- tetragonal Hf4NiGe (100) (space group I422), 9.7 Å film: PET-OMat-S (machine-learned potential) specific surface energy 1.9 J/m2
- triclinic Pb8S5Se3 (space group P-1), V_S⁰ defect (site 2 of 3), 32-atom cell: M05-2X calculated largest eigenvalue gap in the neighborhood of the Fermi level 1.886 eV, calculated energy separation between the highest filled and lowest empty states 1.886 eV
- monoclinic Ga6Te2Se3S (space group Cm): PET-OMAD-S+D3(BJ) (machine-learned potential) G_VRH 20.34 GPa, Young's modulus E in the Hill approximation 50.81 GPa, Hill-averaged Poisson ratio 0.249
- tetragonal Rb2MgCl2I2 (100) (space group I4/mmm), 7.6 Å film: HSE06 calculated band gap 4.0 eV